Mg8InGa2 in C2/m / r²SCAN / elastic constant (C11) 63.6 GPa / elastic constant (C12) 31.3 GPa / elastic constant (C13) 29.4 GPa / elastic constant (C22) 81.4 GPa / elastic constant (C23) 33.7 GPa / elastic constant (C33) 79.4 GPa